Compound & Case & Method & Remark & Result \\
\hline
substitutional Al on the Si site near the interface of SiO₂ on the polar faces of Al₀.₂₅Ga₀.₇₅N & 2.4 Å into the amorphous SiO2 from interface 1, the metal face, (0001), of Al0.25Ga0.75N against SiO2, at a site bonded to 4 O & TASK & one site in one model; one charge is only metastable; the same calculation in HSE06 missed its lab check & Et − Ev (0/-1), Al₀.₂₅Ga₀.₇₅N -0.31 eV \\
antipolar Pbca-Hf₀.₅Zr₀.₅O₂ with 6.25% of the host cations replaced by magnesium and 6.25% by tungsten & stress-free, one quasi-random Hf14Zr14Mg2W2O64 cell & r2SCAN+rVV10 & not checked against measurements & short lattice constant of the pseudocubic cell 4.991 angstrom; intermediate axis length of the pseudocubic unit cell 5.053 angstrom; max(apc, bpc, cpc) 5.217 angstrom \\
reaction Pt(CH3)2(cod)* + O* → Pt(cyclo[CH2CH2CHCHCH2CHCHCH])(CH3)2* + OH* on Pt(111) & cod: 1,5-cyclooctadiene & harmonic transition-state theory on rev-vdW-DF2 & this method missed its lab check on barriers & log10(kf/s⁻¹) at 200 °C, per site at unit coverages 3.9; log10(kf/s⁻¹) at 300 °C, per site at unit coverages 5.6; log10(kf/s⁻¹) at 400 °C, per site at unit coverages 6.8 \\
InSb (F-43m) at a substitutional C doping level of 2.3×10²⁰ cm⁻³ (Sb-site dopant fraction x = 1.56%) & periodic array of neutral dopants, at the undoped r2SCAN+rVV10 lattice, no spin-orbit coupling & LAK on r2SCAN geometries & not checked against measurements & relative band velocity at EF (doped/undoped, with the dopant-array band-folding correction) 0.98; retained spectral weight (unfolded band, Fermi surface) 97 %; fraction of the band's weight on carbon at the Fermi surface 0.5 %; host band weight on the substitution site before doping (at the Fermi surface) 1.2 % \\
reaction Al(Me-amd)Cl* → Al(Me-amd)* + Cl* on Al-terminated Ni2Al3(10-11) & Me-amd: N,N'-dimethylacetamidinate & harmonic transition-state theory on rev-vdW-DF2 & this method missed its lab check on barriers & log10(k1/s⁻¹), forward step, T = 200 °C 4.5; log10(k1/s⁻¹), forward step, T = 300 °C 5.9; log10(k1/s⁻¹), forward step, T = 400 °C 6.9; log10 of the site-normalized backward rate constant in s⁻¹ at unit coverages, 300 °C 7.7 \\
monoclinic zirconium oxide & calcium–tantalum defect pair (CaZr–TaZr), charge -1, atom: Ta with 7 O at 1.86 to 2.26 Å, part of the defect & r2SCAN & - & ground-state partial charge on tantalum from Bader analysis 2.91 e \\
regular Ge–Ge pair bond in the near-interface region of GeO₂ on Ge(001) & 0.8 Å into the Ge from interface 2, at a site bonded to 3 Ge + 1 O & HSE06 & one site in one model & total spin magnetic moment (q = 0) 0.00 μB; shortest distance across the site, Ge-Ge (charge state 0) 2.43 Å \\
wet chemical oxidation of the Si-Si bond in silicon (cluster model SiH(SiH₃)₂-SiH₃) by aqueous HO₂⁻ & 4 further explicit waters, etchant at 1 mol/L, multistep oxidation & r2SCAN-D4/SMD//B3LYP-D4 & this method missed its lab check; the change with temperature is unreliable & log₁₀(k_TST/s⁻¹) per bond (80 °C, [etchant] = 1 M) 6.2 \\
gaseous BBr3(SMe2) & name: tribromo(dimethyl sulfide)boron & binary-encounter-Bethe (BEB) theory on G0W0 levels//ωB97X-D3(BJ) & not checked against measurements & total electron ionization cross section at 10 eV 0.0862 Å²; total electron ionization cross section at 12 eV 1.93 Å²; total electron ionization cross section at 15 eV 5.57 Å²; total electron ionization cross section at 20 eV 11.6 Å²; total electron ionization cross section at 30 eV 19.4 Å²; total electron ionization cross section at 50 eV 24.8 Å² \\
polar orthorhombic (Pca21) ZrO2 with Lu on 6.25% of the cation sites and compensating vacancies on 1.56% of the O sites & (111) film at +2% biaxial strain, one quasi-random Zr30Lu2O63 cell, uniform polarization reversal through the tetragonal structure & r2SCAN & not checked against measurements; the tetragonal structure is distorted & transition-state energy for polarization switching, relative to the initial polar state 20.4 meV per formula unit; ΔE(reversed − initial), same dopant site occupancy 7.7 meV per formula unit; half the switched polarization along c 40.6 μC/cm² \\
H-adsorbed Au(100) (θ = 3.0 H/nm², initially adsorbate-free surface) & 1.34 nm² cell & r2SCAN+rVV10 & from a provisional projection & average ICOHP of the H-Au bonds for added H coordinated to 2 Au -2.05 eV; ⟨ICOBI⟩(H–Au), added H, CN_Au = 2 0.29 \\
Si₂N₂O/Si(001) interface & Si dangling bond (backed by two N and one O) (charge +1; 3.6 Å into the amorphous Si2N2O from the interface; nearest its centre are Si at 0.0 Å, N at 1.6 Å and O at 1.7 Å) in a stack & PBEsol on HSE06 geometries & atoms' shifts narrowly missed their lab check; one small model of the interface & change in Si 2p binding energy on introducing the defect (initial-state model, single atom, lower in value of 2 kinds of site 3.1 Å from the defect centre) 0.38 eV; initial-state Si 2p core-level shift (CLS) in binding energy due to the defect for a single atom at 3.1 Å from its centre (higher in value of 2 inequivalent sites there) 0.89 eV; defect-induced O 1s BE shift in the initial-state approximation (one atom, 3.4 Å from the defect center) 0.45 eV; defect-induced O 1s BE shift in the initial-state approximation (one atom, 3.7 Å from the defect center) 0.40 eV \\